Computed values

Q: What does optB88-vdW on rev-vdW-DF2 geometries give for an ordered monolayer of the sulfonic acid C4H10O3S (R-SO3H → RSO3* + ½ H2, R = butyl) on clean Ir(111) (4.49 molecules per nm², 2 per cell) (remark: this kind of calculation missed its lab check; such changes were mostly too negative; noisy by about 0.05 eV)?
A: The change in work function after coating (Δφ) is -1.64 eV.

Task: estimate the rev-vdW-DF2 result for an ordered monolayer of the alcohol C18H38O (R-OH → RO* + H*, R = octadecyl, H* on a surface anion) on bare GaN(10-10) surface (3.04 molecules per nm², 1 per cell) (remark: this kind of calculation missed its lab check; such changes were mostly too negative).
Answer: work function change upon coating (vacuum level shift, no band bending) -0.18 eV

Task: estimate the r2SCAN+rVV10 on rev-vdW-DF2 geometries result for an ordered monolayer of the amine C4H11N (R-NH2 → RNH2*, R = butyl) on clean Re(0001) (3.81 molecules per nm², 1 per cell) (remark: this kind of calculation missed its lab check; such changes were mostly too negative).
Answer: change in work function after coating (Δφ) -2.79 eV

Task: estimate the rev-vdW-DF2 result for an ordered monolayer of the phosphonic acid C10H6F17O3P (R-PO(OH)2 → RPO3H* + H*, R = 1H,1H,2H,2H-perfluorodecyl, H* on a surface anion) on bare MgO(100) surface (2.84 molecules per nm², 1 per cell) (remark: this kind of calculation missed its lab check; such changes were mostly too negative).
Answer: work function change upon coating (vacuum level shift, no band bending) 1.11 eV

Q: What does optB88-vdW on rev-vdW-DF2 geometries give for an ordered monolayer of the phosphonic acid C11H26NO3P (R-PO(OH)2 → RPO3H* + H*, R = 11-aminoundecyl, H* on a surface anion) on bare SnO2(110) in the rutile structure (3.11 molecules per nm², 2 per cell) (remark: this kind of calculation missed its lab check; sensitive to the slab's thickness; such changes were mostly too negative; a proton has passed between the heads, so the equation gives their average form)?
A: The work function change upon coating (vacuum level shift, no band bending) is -1.36 eV.

Task: estimate the r2SCAN+rVV10 on rev-vdW-DF2 geometries result for an ordered monolayer of the carboxylic acid C12H24O3 (R-COOH → RCOO* + ½ H2, R = 11-hydroxyundecyl) on clean Ag(111) (4.63 molecules per nm², 1 per cell) (remark: this kind of calculation missed its lab check; such changes were mostly too negative).
Answer: change in work function after coating (Δφ) 0.12 eV

Task: estimate the r2SCAN+rVV10 on rev-vdW-DF2 geometries result for an ordered monolayer of the amine C12H27N (R-NH2 → RNH2*, R = dodecyl) on bare wurtzite ZnO(10-10) (3.98 molecules per nm², 2 per cell) (remark: this kind of calculation missed its lab check; such changes were mostly too negative).
Answer: work function change upon coating (vacuum level shift, no band bending) -2.44 eV

Q: What does optB88-vdW on rev-vdW-DF2 geometries give for an ordered monolayer of the thiol C8H18S (R-SH → RS* + ½ H2, R = octyl) on bare RuAl(110) surface (5.32 molecules per nm², 2 per cell) (remark: this kind of calculation missed its lab check; r2SCAN+rVV10's magnetism here may be an artefact; such changes were mostly too negative; noisy by about 0.05 eV)?
A: The change in work function after coating (Δφ) is -1.37 eV.

Task: estimate the BEEF-vdW on rev-vdW-DF2 geometries result for an ordered monolayer of the phosphonic acid C18H39O3P (R-PO(OH)2 → RPO3H* + ½ H2, R = octadecyl) on bare Cu(110) (3.72 molecules per nm², 1 per cell) (remark: this kind of calculation missed its lab check; such changes were mostly too negative; a thicker slab binds a little more weakly).
Answer: change in work function after coating (Δφ) -0.53 eV

Q: What does r2SCAN+rVV10 on rev-vdW-DF2 geometries give for an ordered monolayer of the carboxylic acid C12H24O3 (R-COOH → RCOO* + ½ H2, R = 11-hydroxyundecyl) on clean Al(111) (4.84 molecules per nm², 1 per cell) (remark: this kind of calculation missed its lab check; such changes were mostly too negative; a thicker slab binds a little more weakly; its size may be too small, as electrons may leak into the layer)?
A: The change in work function after coating (Δφ) is -2.64 eV.

Q: What does rev-vdW-DF2 give for an ordered monolayer of the amine C6H7N (R-NH2 → RNH2*, R = phenyl) on clean Pd(111) (4.36 molecules per nm², 2 per cell) (remark: this kind of calculation missed its lab check; r2SCAN+rVV10's magnetism here may be an artefact; such changes were mostly too negative; not every molecule is bonded to the surface)?
A: The change in work function after coating (Δφ) is -1.76 eV.

Task: estimate the optB88-vdW on rev-vdW-DF2 geometries result for an ordered monolayer of the thiol C10H5F17S (R-SH → RS* + ½ H2, R = 1H,1H,2H,2H-perfluorodecyl) on bare CoSi2(111), ending in a Si-Co-Si trilayer (2.73 molecules per nm², 1 per cell) (remark: this kind of calculation missed its lab check; such changes were mostly too negative; noisy by about 0.05 eV).
Answer: change in work function after coating (Δφ) -0.16 eV